Formula & Symmetry & System & Method & Remark & Result \\
\hline
ScAlN2 & R-3m & - & HSE & - & calculated band gap 1.86 eV \\
Al3 Lu4 N7 & R3m & - & PET-OMat-S (machine-learned potential) & - & average volume per atom 11.3 A^3/atom \\
Rb2ZnBr4 & I4/mmm & - & HSE & - & calculated minimum direct band gap 3.805 eV \\
B6AlP5As2 & R3m & - & GGA-PBEsol & - & ΔE_f -0.22 eV atom⁻¹ \\
CaBeF4 (calcium tetrafluoroberyllate) & I41/a & - & r²SCAN & without LO-TO splitting & maximum zone-center phonon frequency (no LO-TO splitting) 790 cm^-1 \\
Be1 Hg3 S4 & I-42m & (001) biaxial strain, ε_∥ = +1%, ε_⊥ = 0 & GGA-PBEsol & - & lowest optical phonon frequency at Γ (imaginary shown as negative) 31.87 cm^-1 \\
L12 FePd3 & - & +4.5% (110) biaxial strain & SevenNet-l3i5 (machine-learned potential) & without LO-TO splitting & maximum zone-center phonon frequency (no LO-TO splitting) 242 cm^-1 \\
Cu2 In1 O4 Y1 & P-3m1 & m/n superlattice, m = 1, n = 1 & GGA-PBEsol & - & ΔE_f -1.81 eV atom⁻¹ \\
Ge2 Mg1 Sr1 Zn2 & P-3m1 & -2.4% (0001) biaxial strain & r²SCAN & - & (0001) out-of-plane strain 1.977 % \\
L12 TiCo3 & - & -2.4% (111) biaxial strain & MEAM (force field) & without LO-TO splitting & maximum zone-center phonon frequency (no LO-TO splitting) 306 cm^-1 \\
N1 Zr2 & P-3m1 & - & GGA-PBEsol & - & density of states within about 0.2 eV of the Fermi energy 1.011 states/eV per atom; Fermi velocity averaged over the Fermi surface 2.574 10⁵ m/s; free-carrier plasma energy averaged over all directions 4.056 eV; ħω_p,ab 3.945 eV; unscreened plasma frequency along c 4.270 eV; directionally averaged resistivity–mean free path product 9.201 10⁻¹⁶ Ω m² \\
Ag2 Li2 S4 Ti1 & I-42m & - & r2SCAN+D3(BJ) & - & directional harmonic mean hole mass ⟨1/m_h*⟩⁻¹ 0.786 mₑ \\